The reaction Cl(g) + H* → HCl(g) (abstraction by a radical) at a surface Si atom on hydrogen-terminated 4H-SiC(11-20) surface (slab model with a 1.07 nm² lateral cell) was studied in r²SCAN+rVV10 (remark: other bonds change too), where its d(Cl–H) at the TS (bond formed) equals 2.25 angstrom, its R(Si-H) in the transition-state geometry, bond broken equals 1.54 angstrom and its lower bound on the imaginary mode frequency at the first-order saddle point equals 251 cm-1.